At the r²SCAN level, C_i at the asymmetric 22° GB (10 -9 -1 7)/(5 -11 6 7), hcp Ru (site ranked 42 of 101 from the most stable by a learned potential, 0.84 solute atoms per nm²) (remark: not checked against measurements; the solute changed the boundary's structure) shows a solute segregation energy with respect to the most stable solute site in bulk Ru (negative for attraction) of -0.75 eV.